Simulation summary

AlNbNi2(111) surface (space group No. 225), spin polarisation off
functional: DFT (r2SCAN)
WF: 4.58 eV